Computed values

At the DFT-r2SCAN level, Nb3Mo4 (02-21) [R-3m] shows a work function of 3.69 eV.

According to DFT-r2SCAN, MgNb2Si2 (3 1 0) [P4/mbm] has a surface energy of 1.90 J/m².

At the r²SCAN, for the best-conducting or the mean polarisation level, rock-salt ScSe [Fm-3m] shows an energy of the lowest plasmon for the best-conducting or the mean polarisation of 2.50 eV.

According to Boltzmann equation in PET-MAD, on a structure that the potential relaxed and DFT didn't, Au4Ga3RhO8 [P6_3/mmc] (temperature: 300, grain: 50) has a share of the heat-carrying phonons' scattering that is by four-phonon collisions at 300 K by the Boltzmann equation in a learned potential of 7.7 %, a free path beyond which half of the heat is carried at 300 K by the Boltzmann equation in a learned potential of 103.4 nm, a lattice thermal conductivity along a at 300 K by the Boltzmann equation in a learned potential of 16.59 W/(m K), a lattice thermal conductivity along b at 300 K by the Boltzmann equation in a learned potential of 16.59 W/(m K), a lattice thermal conductivity along c at 300 K by the Boltzmann equation in a learned potential of 22.83 W/(m K) and a mean lattice thermal conductivity in grains of 50 nm at 300 K by the Boltzmann equation in a learned potential of 6.78 W/(m K).